compound  symmetry  theory  result
RbSrTiF6  Imma  hybrid DFT (HSE06)  calculated VBM–CBM gap 3.27 eV
Sc6Pd5Ge  Immm  DFT (r2SCAN)  K0 116 GPa